Calculated properties

## Pb2Cd2SSe3 in P1, #1, neutral Cd vacancy (next to 2 S and 2 Se), 32-atom host supercell, chemical potentials taken from the elemental phases
DFT (r2SCAN) results
E_f: 3.30 eV

## Mg3YPd4 in P4/mmm, #123, neutral Y vacancy, 32-atom host supercell, chemical potentials taken from the elemental phases
hybrid DFT (HSE06) results
remark: doubtful: it includes the strain energy of another functional's geometry
E_f: 2.86 eV

## La8Ge5Sn in I-4, #82, neutral La vacancy (3-fold site), 28-atom host supercell, chemical potentials taken from the elemental phases
hybrid DFT (HSE06) results
remark: doubtful: it includes the strain energy of another functional's geometry
E_f: 4.03 eV

## AuAg8In3 in P3m1, neutral In-on-Ag antisite (site 3 of 8), 48-atom cell, from the pure elements
hybrid DFT (HSE06) results
remark: doubtful: it includes the strain energy of another functional's geometry
E_f: -0.37 eV

## ZrTiSe3Te in Pm, #6, neutral Te antisite on the Ti site (next to 6 Se), 24-atom host supercell, chemical potentials taken from the elemental phases
r2SCAN+D3(BJ) results
E_f: 4.10 eV

## zinc metasilicate in Pnma, #62, neutral O vacancy (4-fold site), 40-atom host supercell, chemical potentials taken from the elemental phases
SevenNet-l3i5 (machine-learned potential) results
E_f: 5.19 eV

## Ti3MoNi4Si4 in Pm, #6, neutral Ti vacancy (site 2 of 3), 24-atom host supercell, chemical potentials taken from the elemental phases
OFR2 results
remark: doubtful: it includes the strain energy of another functional's geometry
E_f: 3.07 eV

## Ba3Zr2TaO9 in P-3m1, #164, neutral Ba antisite on the Zr site, 30-atom host supercell, chemical potentials taken from the elemental phases
MACE-MPA-0 (machine-learned potential) results
E_f: 2.93 eV